{"compound": "Pd2Si", "space_group": "P-62m, hexagonal", "system": "vacancy-mediated migration of molybdenum, on Pd's site, paired with a vacancy of Pd", "method": "PBEsol on r2SCAN geometries", "remark": "not checked against measurements; activation energies built on it missed their lab check", "migration energy along [001] [eV]": 1.60, "upper bound on the migration barrier for three-dimensional diffusion [eV]": 1.81, "highest transition-state energy among the impurity hops, referenced to the ground-state impurity–vacancy complex [eV]": 1.58}
{"compound": "Si2Zr", "space_group": "Cmcm, orthorhombic", "system": "vacancy-mediated migration of palladium, on Zr's site, paired with a vacancy of Zr, axes c < a < b", "method": "optB86b-vdW on r2SCAN geometries", "remark": "not checked against measurements; activation energies built on it missed their lab check", "migration energy along [100] [eV]": 3.41, "upper bound on the migration barrier within the (010) plane [eV]": 3.71, "highest transition-state energy among the impurity hops, referenced to the ground-state impurity–vacancy complex [eV]": 3.41}
{"compound": "diffusion of the pair of substitutional In and a vacancy on Al sites in bulk L12 Al3Sc", "method": "RPBE", "remark": "not checked against measurements", "E_mig [eV]": 0.99}
{"compound": "Mo3Si", "space_group": "Pm-3n, cubic", "system": "vacancy-mediated migration of calcium, on Mo's site, paired with a vacancy of Mo", "method": "RPBE on r2SCAN geometries", "remark": "not checked against measurements; activation energies built on it missed their lab check", "migration energy along [010] [eV]": 4.02, "upper bound on the migration barrier for three-dimensional diffusion [eV]": 4.21, "highest transition-state energy among the impurity hops, referenced to the ground-state impurity–vacancy complex [eV]": 4.02}
{"compound": "RhAl", "space_group": "Pm-3m", "system": "V migration by the vacancy mechanism, on Al's site, paired with a vacancy of Al", "method": "r²SCAN", "remark": "not checked against measurements; activation energies built on it missed their lab check", "Em (3D) [eV]": 2.80, "highest transition-state energy among the impurity hops, referenced to the ground-state impurity–vacancy complex [eV]": 2.80}
{"compound": "Mo3Al", "space_group": "Pm-3n", "system": "Ga migration by the vacancy mechanism, starting from Ga on Mo's site and a vacancy of Mo, whose lowest pair has Ga moved to Al's site", "method": "PBEsol on r2SCAN geometries", "remark": "not checked against measurements; an upper bound; activation energies built on it missed their lab check", "Em (3D) [eV]": 3.38, "highest transition-state energy among the impurity hops, referenced to the ground-state impurity–vacancy complex [eV]": 2.07}
{"compound": "NV2", "space_group": "P-31m, trigonal", "system": "vacancy-mediated migration of silver, on V's site, paired with a vacancy of V", "method": "RPBE on r2SCAN geometries", "remark": "not checked against measurements; activation energies built on it missed their lab check", "Em (3D) [eV]": 2.77, "highest transition-state energy among the impurity hops, referenced to the ground-state impurity–vacancy complex [eV]": 1.36}
{"compound": "Ti3SiC2", "space_group": "P63/mmc", "system": "Ta migration by the interstitial mechanism", "method": "optB86b-vdW on r2SCAN geometries", "remark": "not checked against measurements", "migration barrier within the (001) plane [eV]": 0.65, "formation energy of the highest transition state for Ta migration, referenced to bulk Ta [eV]": 3.23, "true interstitial energy above the ground-state configuration on a host lattice site [eV]": 0.40, "diffusion barrier between interstitial sites, excluding paths that rest on a host atom's site [eV]": 0.92}
{"compound": "HfC", "space_group": "Fm-3m", "system": "Pd migration by the vacancy mechanism, on C's site, paired with a vacancy of C", "method": "r²SCAN", "remark": "not checked against measurements; activation energies built on it missed their lab check", "Em (3D) [eV]": 3.72, "highest transition-state energy among the impurity hops, referenced to the ground-state impurity–vacancy complex [eV]": 1.76}
{"compound": "zinc-blende GaP", "space_group": "F-43m", "system": "Au migration by the interstitial mechanism, path: the lowest for long-range travel, charge +1", "method": "HSE06", "remark": "not checked against measurements", "E_mig [eV]": 0.48}
{"compound": "N2TaTi", "space_group": "I4_1/amd, tetragonal", "system": "Pt_i migration, an ordered alloy", "method": "optB86b-vdW on r2SCAN geometries", "remark": "not checked against measurements", "migration energy along [100] [eV]": 1.19, "Em (3D) [eV]": 1.39, "formation energy of the highest transition state for Pt migration, referenced to bulk Pt [eV]": 10.31, "true interstitial energy above the ground-state configuration on a host lattice site [eV]": 0.43, "diffusion barrier between interstitial sites, excluding paths that rest on a host atom's site [eV]": 0.76}
{"compound": "diffusion of the pair of substitutional Si and a vacancy on Ni sites along the Σ9 (221)[1-10] symmetric tilt grain boundary in CsCl-type NiAl", "method": "r²SCAN", "remark": "not checked against measurements; a path might leave an antisite behind; a lower path may exist", "migration barrier along [1-10] [eV]": 2.39, "migration barrier along [11-4] [eV]": 2.84}
{"compound": "SiTi", "space_group": "Pnma, orthorhombic", "system": "vacancy-mediated migration of gold, on Ti's site, paired with a vacancy of Ti, axes b < c < a", "method": "PBEsol on r2SCAN geometries", "remark": "not checked against measurements; activation energies built on it missed their lab check", "migration energy along [010] [eV]": 3.27, "upper bound on the migration barrier for three-dimensional diffusion [eV]": 3.79, "highest transition-state energy among the impurity hops, referenced to the ground-state impurity–vacancy complex [eV]": 0.84}
{"compound": "alpha-quartz GeO2", "system": "Pd_i migration, path: the lowest for long-range travel along one line, charge 0", "method": "PBEsol", "remark": "not checked against measurements", "E_mig [eV]": 0.55}
{"compound": "diffusion of the interstitial H along the coincidence interface of Al-terminated θ-CuAl2(001) with TiN(001)", "system": "matched at 1:4 surface cells, rotated by 0°, TiN strained by 0.3% and 0.3%", "method": "RPBE", "remark": "the same calculation in r2SCAN missed its lab check; an idealized interface", "migration barrier along [010] [eV]": 0.99, "migration barrier along [-100] [eV]": 0.99, "excess migration barrier over bulk for the easiest direction [eV]": 0.87, "migration barrier in the easiest direction minus the bulk's, plus the segregation energy [eV]": 0.52}
{"compound": "diffusion of the interstitial O along the coincidence interface of tetragonal MoSi2(110) with Si-terminated 3C-SiC(111)", "system": "matched at 4:9 surface cells, rotated by 0.1°, SiC strained by -2% and -2.3%", "method": "RPBE", "remark": "the same calculation in r2SCAN missed its lab check; an idealized interface", "migration barrier along [-111] [eV]": 1.88, "in-plane diffusion barrier normal to [-111] [eV]": 1.88, "excess migration barrier over bulk for the easiest direction [eV]": 1.07, "migration barrier in the easiest direction minus the bulk's, plus the segregation energy [eV]": -2.98}
{"compound": "cubic O3Sc2", "space_group": "Ia-3, cubic", "system": "C_i migration, path: the lowest for long-range travel, charge -2", "method": "r²SCAN", "remark": "not checked against measurements", "E_mig [eV]": 1.95}
{"compound": "diffusion of the interstitial H along the coincidence interface of Al-terminated θ-CuAl2(001) with N-terminated WC-type TaN(0001)", "system": "matched at 3:15 surface cells, rotated by 15°, TaN strained by 0.1% and -3.7%", "method": "PBEsol", "remark": "the same calculation in r2SCAN missed its lab check; an idealized interface", "migration barrier along [010] [eV]": 0.74, "migration barrier along [-100] [eV]": 0.74, "excess migration barrier over bulk for the easiest direction [eV]": 0.73, "migration barrier in the easiest direction minus the bulk's, plus the segregation energy [eV]": 0.21}
{"compound": "baddeleyite (O2Zr)", "system": "Fe_i migration, path: the lowest for long-range travel within one plane, charge 0", "method": "HSE06", "remark": "not checked against measurements", "E_mig [eV]": 2.37, "activation volume for migration (positive when the barrier increases with pressure) [Å3]": 6.8}
{"compound": "diffusion of the O interstitial or interstitialcy along the (10-13) twin boundary in WC-type TaN", "method": "r²SCAN", "remark": "not checked against measurements", "migration barrier along [1-210] [eV]": 1.91, "migration barrier along [30-3-2] [eV]": 4.82, "excess migration barrier over bulk for the easiest direction [eV]": -2.34, "migration barrier in the easiest direction minus the bulk's, plus the segregation energy [eV]": -5.62}
{"compound": "Ni3Si", "space_group": "Pm-3m, cubic", "system": "vacancy-mediated migration of titanium, on Ni's site, paired with a vacancy of Ni", "method": "RPBE on r2SCAN geometries", "remark": "not checked against measurements; an upper bound; activation energies built on it missed their lab check", "Em (3D) [eV]": 0.93, "highest transition-state energy among the impurity hops, referenced to the ground-state impurity–vacancy complex [eV]": 0.32}
{"compound": "diffusion of the substitutional W–V_Al complex along the [1-10]-axis Σ3 (111) symmetric tilt grain boundary of IrAl (CsCl type)", "method": "r²SCAN", "remark": "not checked against measurements", "migration barrier along [1-10] [eV]": 2.09, "migration barrier along [11-2] [eV]": 2.09, "excess migration barrier over bulk for the easiest direction [eV]": -1.96, "migration barrier in the easiest direction minus the bulk's, plus the segregation energy [eV]": -2.78}